LAK gives Zr₂NbO₆ in P3̄m1 a calculated band gap E_g of 0.00 eV.
rev-vdW-DF2 gives MoSnTe₄ in P6̄m2 a density of states within about 0.2 eV of the Fermi energy of 0.397 states/eV per atom.
PET-OMat-S (machine-learned potential) gives a sheet of VSnSe4 (+2% uniaxial strain along a shortest lattice vector) an elastic strain energy of 2.001 meV per atom and a uniaxial stress (tension positive) of 0.789 N/m.
GW (G0W0@PBE) predicts that Sc₂AlN₃ in P3̄m1 ([0001] axis strained uniaxially by +1.6%) has a calculated smallest valence-to-conduction band gap at the same k-point of 2.828 eV.
RPBE+D3 gives SnSiC₂ in P3m1 ((0001) in-plane biaxial strain of -0.75%) an elastic strain energy of 2.016 meV per atom and a mean in-plane stress σ_∥ (positive = tensile) of -3.095 GPa.
rev-vdW-DF2 gives TaO₂ (tantalum dioxide) in Pa3̄ a density of states within about 0.4 eV of the Fermi energy of 0.707 states/eV per atom.
DFT-PBEsol gives Sr4MgTi3O10 in I4/mmm a net magnetization of 0.04 μB/atom.
MACE-MPA-0 (machine-learned potential) gives NbNO5 in P4/nmm a lowest Γ-point phonon frequency excluding acoustic modes (imaginary reported as negative) of -126.7 cm-1.
DFT (LDA) predicts that Sc6NiTe2 in P-62m has an E_f of -0.77 eV/atom.
DFT-r2SCAN predicts that Ba₂VCrO₆ in P4/mmm has a net magnetization of 0.30 μB/atom.
PBE+D3(BJ) gives In₃GaTe₂Se₂ in P3m1 an elastic tensor component C33 of 33.84 GPa, an elastic tensor component C44 of 10.19 GPa and a Poisson's ratio (Hill) of 0.260.
BLYP gives NaHMn₂O₅ in Cm (remark: not the ground state) a net magnetization of 0.70 μB/atom.
revPBE gives LaSc₂In₂N₅ in R3m (at the lattice parameters of YSc₂In₂N₅) a hole effective mass (harmonic mean over directions) of 0.605 m_0.
DFT-PBE predicts that BaPbO₂S in P4/mmm (external pressure of 4.5 GPa) has an atomic volume of 19.4 A^3/atom.
PET-OMat-S (machine-learned potential) predicts that NbW2C2N in P3m1 (remark: without LO-TO splitting) has an ω_max(Γ) of 720 cm-1.
DFT (LDA) predicts that HfZr₂TiN₄ in Pmm2 has an atomic volume of 10.9 A^3/atom.